Calculated properties

Calculations on a Zr-for-Ti substitution (Zr(Ti)) in NiAs-type TiSe (space group P6_3/mmc) (1 out of 18) with GFN1-xTB (tight binding) yield a density of states within about 0.4 eV of the Fermi level of 3.730 states/eV per atom.
Calculations on AlLiKCsH6 (space group F-43m) with SevenNet-0+D3(BJ) (machine-learned potential) yield a volume of 12.6 Å³ per atom.
Calculations on SnNaF2Br (space group P2_1/m) with PET-MAD-S 1.6 (machine-learned potential) yield a bulk modulus of 26 GPa.
With DFT (PBEsol), we obtain for the (11-20) face of AlPrH6 (space group R-3m) (12.6 Å slab) a distance between the film's outermost nuclei of 11.76 Å and a shortest distance between two atoms of 1.706 Å.
With r²SCAN+SOC, we obtain for a neutral Tl-on-Pd antisite (Tl(Pd)) in PdTlF3 (space group Pm-3m) (periodic cell with 40 atoms) a density of states within about 0.4 eV of the Fermi level of 0.220 states/eV per atom.
With WC, we obtain for the (100) face of Zr3As2 (space group Pnma) (10.5 Å slab) a work function of 3.80 eV.
Calculations on a neutral Ga-on-P antisite (Ga(P)) (site 1 of 2) in Ga4P2AsSb (space group Pm) (32-atom simulation cell, with respect to the elemental phases) with r2SCAN meta-GGA yield a formation energy of 1.87 eV.
Calculations on Cu3Al2InSe6 (space group C2) with HISS+SOC (remark: doubtful: it includes the strain energy of another functional's geometry) yield an energy of mixing from CuAlSe2 and CuInSe2 in the P-4m2 structure of -8.226 meV/atom.
Calculations on PbAgCs2Cl6 (space group Fm-3m) with vdW-DF3-opt1 yield a density of states within about 0.4 eV of the Fermi level of 0.153 states/eV per atom.
With DFT (PBEsol), we obtain for the (110) face of RuCs2Cl6 (space group Fm-3m) (3.6 Å slab) a surface energy of 0.13 J/m².
Calculations on the neutral O vacancy (V(O)) in UOF4 (space group R3m) (36-atom simulation cell, with respect to the elemental phases) with r2SCAN meta-GGA (remark: doubtful: it includes the strain energy of another functional's geometry) yield a formation energy of 0.66 eV.
Calculations on the neutral In vacancy (V(In)) (site 1 of 2) in In3Sr9O2 (space group P-3m1) (28-atom simulation cell, with respect to the elemental phases) with rev-vdW-DF2 yield a formation energy of 1.97 eV.
Calculations on the (11-20) face of AlLuMgO4 (space group R3m) (5.0 Å slab) with BEEF-vdW yield an ionization potential of 5.51 eV.
Calculations on Hg4CdTe5 (space group Imm2) with DFT (PBEsol) yield a volume of 34.4 Å³ per atom.
With PET-MAD-S 1.6 (machine-learned potential), we obtain for AlZnLa (space group Imm2) a volume of 23.1 Å³ per atom.
Calculations on a Sn-for-Zn substitution (Sn(Zn)) in stannite ZnCu2GeSe4 (1 out of 4) with HSE06 hybrid DFT (remark: doubtful: it includes the strain energy of another functional's geometry) yield a substitution energy of 2.28 eV.
Calculations on Y2CoSi2 (space group C2/m) with HSE06 hybrid DFT (remark: doubtful: it includes the strain energy of another functional's geometry) yield a formation energy of -0.79 eV per atom.
Calculations on a sheet of NbSe5 (space group Cmcm) (thickness of 3 layers) with BEEF-vdW yield a density of states within about 0.2 eV of the Fermi level of 0.332 states/eV per atom.
With r²SCAN+D3(BJ)-ATM, we obtain for Zr3Ge (space group P1) a density of states within about 0.4 eV of the Fermi level of 0.914 states/eV per atom.
Calculations on a Pd-for-Pt substitution (Pd(Pt)) in fct PtCo (1 out of 16) with r2SCAN meta-GGA yield a density of states within about 0.4 eV of the Fermi level of 0.841 states/eV per atom, a spin polarisation near the Fermi level of -64.32 %, a net spin moment of the cell of 38.45 μB and a largest spin moment on one atom of 2.122 μB.
With r2SCAN meta-GGA, we obtain for a neutral Zn-on-La antisite (Zn(La)) (12-fold site) in Zn4ScLa3 (space group P4/mmm) (32-atom simulation cell, with respect to the elemental phases) (remark: doubtful) a formation energy of 0.31 eV.
With r²SCAN+rVV10, we obtain for a Mn-for-Sn substitution (Mn(Sn)) in rock-salt SnTe (space group Fm-3m) (1 out of 16) a substitution energy of -0.29 eV.
Calculations on the (110) face of NiIr4Y5 (space group P4/mmm) (9.4 Å slab) with HISS (remark: doubtful: it includes the strain energy of another functional's geometry) yield a surface energy of 1.55 J/m².
Calculations on a neutral Cl vacancy in KLiCu2Cl4 (space group I222) (32-atom cell) with HSE06 hybrid DFT yield a calculated widest gap near the Fermi level of 1.634 eV, a calculated gap between filled and empty levels of 1.226 eV and a net spin moment of the cell of 1 μB.
Calculations on MoWSSe3 (space group Pm) with r²SCAN+D3(BJ) yield a hole mass (harmonic mean over directions) of 0.847 m_e.
With DFT (PBEsol), we obtain for a neutral O vacancy (2-fold site) in RbFeS2O8 (space group P-3) (36-atom cell) (remark: not the ground state) a net spin moment of the cell of 15 μB and a largest spin moment on one atom of 3.893 μB.
With HSE06 hybrid DFT, we obtain for the (010) face of Ga2CaSr (space group Amm2) (8.2 Å slab) a density of states within about 0.2 eV of the Fermi level of 0.448 states/eV per atom.
With evGW@r²SCAN, we obtain for a Se-for-Te substitution (Se(Te)) (next to 2 Hg and 2 Mg) in Hg2MgTe3 (space group Cm) (1 out of 18) a calculated widest gap near the Fermi level of 1.034 eV and a calculated gap between filled and empty levels of 1.034 eV.
Calculations on the (100) face of Fe2Ge (space group I4/mmm) (7.6 Å slab) with PBEsol+DMFT yield a largest lasting moment of a d shell in the paramagnet of 2.383 μB and a largest instantaneous moment of a d shell of 2.638 μB.
Calculations on Al2Ni2Y (space group I4/mmm) with PBEsol+DMFT yield a calculated band gap of 0.00 eV.
With HSE06 hybrid DFT, we obtain for the (10-10) face of SnPd3Mg2 (space group P-3m1) (7.8 Å slab) a density of states within about 0.2 eV of the Fermi level of 0.330 states/eV per atom.
With optB88-vdW, we obtain for a Bi-for-Te substitution (Bi(Te)) (site 2 of 4) in Cu6BaSeTe6 (space group P2) (1 out of 12) (remark: doubtful: it includes the strain energy of another functional's geometry) a substitution energy of 0.86 eV.